Calculated properties

| crystal | symmetry | system | functional | remark | result |
|---|---|---|---|---|---|
| a-InGaZnO4 cooled at a rate of 270 × 10¹² K/s | - | O atom (bonded to 2 In, 1 Ga and 1 Zn; 2.82 Å from the defect) at an O vacancy holding two H (charge +2; as one H on metal and a hydroxyl; the missing O was bonded to 2 Ga and 1 Zn; nearest metals Ga at 1.8 Å, Zn at 1.9 Å, Ga at 2.4 Å, In at 2.8 Å and Zn at 3.6 Å) | LAK on r2SCAN geometries | such values missed their lab check; a learned potential made the glass; includes a lasting rearrangement of the glass | ¹⁷O quadrupole coupling C_Q (eQV_zz/h) 2.14 MHz |
| V_O near the a-HfO2/a-InGa3Zn2O8 interface | - | mixed Ga/In coordination (2 Ga, 1 In), 6.3 Å inside a-InGa3Zn2O8 from interface 1 | HSE06 | one site in one model; this method missed its lab check | isotropic Ga-69 hyperfine coupling constant of the atom with the largest spin density, charge state +1 1354.6 MHz |
| gaseous Te(NHMe)2⁺ | - | doublet, cation of: bis(methylamido)tellurium | ωB97X-D3(BJ) | - | Te partial atomic charge (Hirshfeld) 0.66 e; least positive Hirshfeld charge on one methylamido ligand 0.11 e; most positive Hirshfeld charge on one methylamido ligand 0.23 e; Hirshfeld spin density on Te 0.54; lowest Hirshfeld spin population on one methylamido ligand 0.04; highest Hirshfeld spin population on one methylamido ligand 0.41 |
| layered hexagonal (held flat) Al0.67Sc0.33N with Mg on 2.08% of the cation sites and Ti on 2.08% of the cation sites | - | stress-free, one quasi-random Al30Sc16TiMgN48 cell | r2SCAN+rVV10 | not checked against measurements | energy relative to the wurtzite phase 58.5 meV per formula unit |
| the gas-phase dissociative electron attachment e⁻ + FeF2(CO) → FeF2⁻ + CO | - | - | ωB97M-V//ωB97X-D3(BJ) | not checked against measurements | thermochemical threshold Eth(0 K) -1.08 eV |
| Zn-doped wurtzite AlN with 18.8% cation substitution and compensating N vacancies on 6.25% of N sites | - | stress-free, Al39Zn9N45 SQS supercell, one configuration, monodomain | r2SCAN+rVV10 | not checked against measurements | stress-form piezoelectric constant (e33) 1.40 C m⁻²; stress-form piezoelectric constant (e31) -0.50 C m⁻²; stress-form piezoelectric constant (e15) -0.29 C m⁻²; e31,eff of a substrate-clamped thin film -0.96 C m⁻² |
| monolayer SnSe2 on a polar monolayer of α-In2Se3-type In2S3 | - | 1×1 on 1×1 cells, the polar layer strained to fit, the polar layer's dipole away from SnSe2, which lies on its sixfold side | HSE06-D3(BJ) on r2SCAN+rVV10 geometries | not checked against measurements | electrostatic potential difference (top vacuum minus bottom vacuum) -1.691 V |
| CaPd5 | #191 | - | PBEsol | not checked against measurements | squared Drude plasma frequency (ħω_p)² along a 21.7 eV²; squared Drude plasma frequency (ħω_p)² along c 33.7 eV² |
| 4H-SiC | - | Va_C, polytype: 4H, site: C (k), charge: -1, electron spin: 1/2, symmetry: ~Cs | r2SCAN on HSE06 geometries | - | net spin magnetization summed over all C sites 0.29 electrons; net spin magnetization summed over all Si sites 0.71 electrons |
| bixbyite In2O3 | #206 | migration of the Fe interstitial, path: the lowest for long-range travel, charge +3 | r2SCAN | the supercell may bias an open shell's anisotropy; not checked against measurements | minimum ∂Em/∂ε_biax over orientations, (001) plane, tensile strain positive -137 meV/%; biaxial strain sensitivity of the activation energy for migration, (001) plane, tension positive, signed maximum over orientations -12 meV/%; smallest signed change in migration barrier per unit tensile strain over all orientations, uniaxial stress along [110] -90 meV/%; highest change in migration barrier per unit tensile strain over all orientations, uniaxial stress along [110] 68 meV/% |
| GaN | - | Li_Ga-B_Ga complex, global-minimum configuration found for each charge state | HSE06 | not checked against measurements | relaxation volume in charge state -1 with the Fermi level at the valence band maximum -10.5 Å3; relaxation volume of the defect with charge -1, electron chemical potential at the CBM -16.6 Å3; ∂E^f/∂ε_biax, (001) plane, tensile ε > 0, q = -1, EF = VBM 202 meV/%; lowest slope of formation energy vs. tensile strain among defect orientations, uniaxial stress along [100], charge -1, Fermi level at the valence band maximum 41 meV/%; maximum strain derivative of the defect formation energy over orientations, uniaxial tension along [100], charge state -1, Fermi level at the VBM 88 meV/% |
| amorphous SiO2 bearing 4.1 OH groups per square nanometer | - | C atom (in C8H18MoN2; bonded to N and 3 C; C-N 1.44 Å, C-C 1.53 Å) of the adsorbed product of the step O-H* + O-Mo(NtBu)2(NMe2)* → (O)2Mo(NtBu)2* + HNMe2 (earlier: Mo(NtBu)2(NMe2)2 binds at O-H and loses NMe2 as HNMe2), adsorbate coverage of 0.69 per nm² | PBEsol ΔSCF on r2SCAN+rVV10 geometries | not checked against measurements; one small patch, and a learned potential made the glass; the surface is metastable, as it has a lower form; the product may have lower forms | core-level C 1s binding-energy shift (relative to C bonded to N and 3 C in gaseous Mo(NtBu)2(NMe2)2) 0.68 eV |
| W (bcc) sigma-5 (210)[001] symmetric tilt boundary containing B | - | Γ = 1/0.90 atoms/nm² | r2SCAN | only its sign was checked against measurements | solute-induced change in the work of separation per solute atom in the Rice-Wang model, lowest-energy site on either fracture surface (negative = embrittling) 0.21 eV; segregation-induced change in ideal work of fracture per unit area, solute at its most stable site on either fracture surface 0.04 J m-2 |
| hexagonal wurtzite AlN with a cation-site Be fraction of 8.33% and an anion-site O fraction of 8.33% | - | zero stress, one Al44Be4N44O4 special quasirandom structure (SQS) | r2SCAN | not checked against measurements | a 3.095 angstrom; cell length c 4.935 angstrom |
| hydroxylated monoclinic ZrO2(-111), with 4.5 bridging OH per nm² | - | etch step *Zr + *OH + HF(g) + HF(g) → *Zr-F + HF(g) + H2O(g) (HF turning OH into H2O, with a second HF as the proton's relay), 1.33 nm^2 surface supercell | RPBE//r2SCAN+rVV10 | not checked against measurements | ΔEco-ads of the two molecules prior to reaction (negative means binding) -0.77 eV; energy change of reaction, separated reactants to products after desorption -0.70 eV; reaction energy before product desorption, relative to the separated reactants -1.75 eV; energy change on desorption of both gaseous products 1.05 eV |
| organosilicate glass (SiCOH) with two methyl groups to three Si (modelled as Si27C18O45H54) | - | reaction Si-CH3 + HF → Si-F + CH4 of one molecule with one Si-CH3 bond, lowest found in a search over such bonds | r2SCAN on r2SCAN+rVV10 geometries | barely checked against measurements; the glass is a bond-switching model; probably about 0.2 eV too low, to judge by coupled cluster on molecules | reaction barrier measured from the free molecule and the empty glass 1.40 eV |